Simulation summary

Within DFT-HSE06, MoZrSi2C4 in P3m1 (ordered, space group P3m1, 10% unlike pairs) (remark: doubtful: it includes the strain energy of another functional's geometry) is found to have an energy relative to the P3m1 order with 40% unlike pairs of -112.4 meV/atom.
Within r2SCAN+rVV10, NbMoSi2C4 in P3m1 (P3m1 order with 30% unlike pairs) (remark: doubtful: it includes the strain energy of another functional's geometry) is found to have an energy relative to the P3m1 order with 40% unlike pairs of -59.13 meV/atom.
Within DFT-HSE06, MoHf2SiC4 in P3m1 (ordered, space group P3m1, 20% unlike pairs) (remark: doubtful: it includes the strain energy of another functional's geometry) is found to have an energy relative to the P3m1 order with 40% unlike pairs of 15.74 meV/atom.
Nb2TaSiC4 in P3m1 (ordered, space group P3m1, 20% unlike pairs) was studied in DFT-HSE06 (remark: doubtful: it includes the strain energy of another functional's geometry), where its energy relative to the P3m1 order with 40% unlike pairs equals 0.958 meV/atom.